r²SCAN run on h-BN (#194), beryllium–carbon defect pair (Be_B–C_B), at the measured lattice, charge 0, Cs symmetry, atom: the defect's C, with 3 N as neighbours finished: largest principal self-force constant with all other atoms frozen = 70.9 eV/Å², on-site force constant along the intermediate principal axis (all other atoms fixed) = 58.6 eV/Å², on-site IFC (softest axis, other atoms fixed) = 21.3 eV/Å²